Calculated properties

## bare W(110), reaction [C4H12NSi]* + Mo(NtBu)2(NMe2)2 → NMe2* + [C4H12NSi]Mo(NtBu)2(NMe2)* (Mo(NtBu)2(NMe2)2 = bis(tert-butylimido)bis(dimethylamido)molybdenum) at a full inhibitor layer of bis(dimethylamino)dimethylsilane (bound by SiMe2(NMe2)2 → SiC4H12N* + C2H6N*; 1.3 per nm²), 1.48 nm² cell
rev-vdW-DF2//r2SCAN+rVV10 results
remark: not checked against measurements; a higher saddle may lie on the way
energy of the transition state with respect to the separated reactants: 2.88 eV
barrier height measured from the adsorbed state: 3.53 eV

## amorphous Si₃N₄ with surface densities of 4.3 NH₂ and 4.3 NH per nm², reaction MeSO3H → O3SMe* + H* (by O-H scission, opening one of the surface's Si-N bonds; MeSO3H = methanesulfonic acid), 1.16 nm² cell
rev-vdW-DF2//r2SCAN+rVV10 results
remark: r2SCAN+rVV10 missed its lab check on barriers; a higher saddle may lie on the way; its edge-sharing tetrahedra may be unusually reactive; one patch of a glass that a learned potential made; the slab has a lower form
energy of the transition state with respect to the separated reactants: -1.11 eV
max ΔE‡ from a minimum on the path: 0.38 eV

## amorphous HfO₂ surface bearing 6.7 OH groups per nm², reaction O-H* + HfCp2Cl2 → O-Hf(C5H5)2Cl* + HCl (HfCp2Cl2 = dichlorobis(cyclopentadienyl)hafnium) at a full inhibitor layer of aniline (bound by aniline + OH* → C6H6N* + H2O; 4.2 per nm²), 1.19 nm² cell
optB88-vdW//r2SCAN+rVV10 results
remark: not checked against measurements; from a constrained structure, not a true saddle; one patch of a glass that a learned potential made
energy of the transition state with respect to the separated reactants: 3.75 eV
barrier height measured from the adsorbed state: 4.65 eV
change in transition-state energy due to the inhibitor (inhibited − uninhibited, most favorable site on each): 4.43 eV

## bare TiN(100) surface, reaction [C4H9S]* + Ru(tmm)(CO)3 → [C4H9S]Ru(tmm)(CO)2* + CO (Ru(tmm)(CO)3 = tricarbonyl(trimethylenemethane)ruthenium) at a full inhibitor layer of butanethiol (bound by BuSH → C4H9S* + ½ H2; 5.6 per nm²), 1.78 nm² cell
optB88-vdW//r2SCAN+rVV10 results
remark: not checked against measurements; from a constrained structure, not a true saddle; the reference layer relaxed to a lower form
energy of the transition state with respect to the separated reactants: 4.70 eV

## bare Ru(0001) slab, reaction Ru(tmm)(CO)3 → Ru(tmm)(CO)3* (between the inhibitors; Ru(tmm)(CO)3 = tricarbonyl(trimethylenemethane)ruthenium) at a full inhibitor layer of ethanol (bound by EtOH → C2H5O* + ½ H2; 5.7 per nm²), less one molecule per cell,, 1.57 nm² cell
optB88-vdW//r2SCAN+rVV10 results
remark: not checked against measurements; the inhibitors move aside, over an unknown barrier; the top may be a constrained point on the way into the layer
energy of the transition state with respect to the separated reactants: 0.05 eV
barrier height measured from the adsorbed state: 0.58 eV

## amorphous SiO_x (x = 1.5) in a supercell of composition Si₄₄O₆₆, reaction Si-O + HF → Si-F + H-O of one molecule with one Si-O bond, at one 1.64 Å bond picked as typical, with the attacked Si bonded to 4 O, and the leaving O to 2 Si at an angle of 124° to the bond
r2SCAN on r2SCAN+rVV10 geometries results
remark: barely checked against measurements; the glass is a bond-switching model; probably about 0.2 eV too low, to judge by coupled cluster on molecules; the highest of 2 saddles
ETS (vs. free gas + empty glass): 1.19 eV
barrier to reaction from the molecule's energetically most favourable state beside the bond: 1.58 eV

## amorphous SiO₂ surface bearing 4.1 OH groups per nm², reaction Ru(tmm)(CO)3 → Ru(tmm)(CO)2* + CO (Ru(tmm)(CO)3 = tricarbonyl(trimethylenemethane)ruthenium) at a full inhibitor layer of (dimethylamino)trimethylsilane (bound by SiMe3(NMe2) + H* → SiC3H9* + C2H7N; 2.8 per nm²), 1.45 nm² cell
ωB97M-V//r2SCAN+rVV10 results
remark: not checked against measurements; from a constrained structure, not a true saddle; one patch of a glass that a learned potential made; the slab has a lower form
energy of the transition state with respect to the separated reactants: 2.32 eV
barrier height measured from the adsorbed state: 2.91 eV
change in transition-state energy due to the inhibitor (inhibited − uninhibited, most favorable site on each): 1.48 eV

## Ta₂O₅ glass, reaction Ta-O + NH3 → Ta-NH2 + H-O of one molecule with one Ta-O bond, at one 2.02 Å bond picked as typical, with the attacked Ta bonded to 6 O, and the leaving O to 2 Ta at an angle of 167° to the bond
r2SCAN+rVV10 results
remark: barely checked against measurements; a learned potential made the glass; other bonds change too; probably about 0.2 eV too low, to judge by coupled cluster on molecules; the search is unsure in glasses with a metal; the attacked bond doesn't fully break; a higher saddle may lie on the way
ETS (vs. free gas + empty glass): 1.73 eV

## Cu native-oxide surrogate, Cu₂O(100) with 5.6 bridging OH per square nanometer, reaction O-[C3H9Si]* + Ru(EtCp)2 → O-Ru(EtCp)* + [C3H9Si]EtCp (Ru(EtCp)2 = bis(ethylcyclopentadienyl)ruthenium) at a full inhibitor layer of (dimethylamino)trimethylsilane (bound by SiMe3(NMe2) + H* → SiC3H9* + C2H7N; 2.8 per nm²), less one molecule per cell,, 1.43 nm² cell
optB88-vdW//r2SCAN+rVV10 results
remark: not checked against measurements; from a constrained structure, not a true saddle
energy of the transition state with respect to the separated reactants: 4.15 eV
barrier height measured from the adsorbed state: 5.22 eV

## bare Pt(111) slab, reaction Hf(MeCp)2Me2 → Hf(MeCp)2Me* + Me* (Hf(MeCp)2Me2 = dimethylbis(methylcyclopentadienyl)hafnium), 1.07 nm² cell
optB88-vdW//r2SCAN+rVV10 results
remark: r2SCAN+rVV10 missed its lab check on barriers; its electronic state is in doubt
energy of the transition state with respect to the separated reactants: -1.47 eV

## bare Mo(110), reaction MoO2Cl2 → MoOCl2* + O* at a full inhibitor layer of 3-hexyne (bound by hexyne → C6H9* + ½ H2; 3.3 per nm²), 1.54 nm² cell
optB88-vdW//r2SCAN+rVV10 results
remark: not checked against measurements; from a constrained structure, not a true saddle; the top may be a constrained point on the way into the layer
energy of the transition state with respect to the separated reactants: 0.31 eV
change in transition-state energy due to the inhibitor (inhibited − uninhibited, most favorable site on each): 4.94 eV

## bare TiSi₂(001) in the C54 phase, reaction SiMe3(NMe2) → SiMe3* + NMe2* (with further changes of bonds; SiMe3(NMe2) = (dimethylamino)trimethylsilane), 1.57 nm² cell
optB88-vdW//r2SCAN+rVV10 results
remark: r2SCAN+rVV10 missed its lab check on barriers; the slab has a lower form
energy of the transition state with respect to the separated reactants: -0.14 eV

## bare Cu(110), reaction Hf(NMe2)4 → C8H23HfN4* + H* (by C-H scission; Hf(NMe2)4 = tetrakis(dimethylamido)hafnium) at a full inhibitor layer of butanethiol (bound by BuSH → C4H9S* + ½ H2; 5.6 per nm²), less one molecule per cell,, 1.08 nm² cell
optB88-vdW//r2SCAN+rVV10 results
remark: not checked against measurements; the inhibitors move aside, over an unknown barrier
energy of the transition state with respect to the separated reactants: 1.05 eV
barrier height measured from the adsorbed state: 2.07 eV

## OH-terminated a-WO₃ (4.1 OH/nm²) as a model for tungsten native oxide, reaction O-H* + Ru(tmm)(CO)3 → O-Ru(CO)3(tmm·H)* (Ru(tmm)(CO)3 = tricarbonyl(trimethylenemethane)ruthenium) at a full inhibitor layer of trimethoxy(propyl)silane (bound by Si(nPr)(OMe)3 + H* → SiC5H13O2* + CH4O; 2.0 per nm²), 1.46 nm² cell
optB88-vdW//r2SCAN+rVV10 results
remark: not checked against measurements; a structure isn't fully relaxed; from a constrained structure, not a true saddle; one patch of a glass that a learned potential made; other bonds change too; the true top may be higher
energy of the transition state with respect to the separated reactants: 0.84 eV
barrier height measured from the adsorbed state: 1.57 eV
change in transition-state energy due to the inhibitor (inhibited − uninhibited, most favorable site on each): 0.72 eV

## a-MoO₃ surface (4.1 OH nm⁻²) representing the native oxide of molybdenum, reaction Ru(tmm)(CO)3 → Ru(tmm)(CO)2* + CO (Ru(tmm)(CO)3 = tricarbonyl(trimethylenemethane)ruthenium) at a full inhibitor layer of acetic acid (bound by AcOH + OH* → C2H3O2* + H2O; 4.1 per nm²), 1.46 nm² cell
rev-vdW-DF2//r2SCAN+rVV10 results
remark: not checked against measurements; from a constrained structure, not a true saddle; one patch of a glass that a learned potential made; the reference layer relaxed to a lower form
energy of the transition state with respect to the separated reactants: 1.24 eV
change in transition-state energy due to the inhibitor (inhibited − uninhibited, most favorable site on each): 0.03 eV

## Zn₂SiO₄ glass, reaction Si-O + HF → Si-F + H-O of one molecule with one Si-O bond, lowest found in a search over such bonds
rev-vdW-DF2 on r2SCAN+rVV10 geometries results
remark: barely checked against measurements; a learned potential made the glass; probably about 0.2 eV too low, to judge by coupled cluster on molecules; the search is unsure in glasses with a metal; the molecule may have easier ways to react; a higher saddle may lie on the way
ETS (vs. free gas + empty glass): -0.45 eV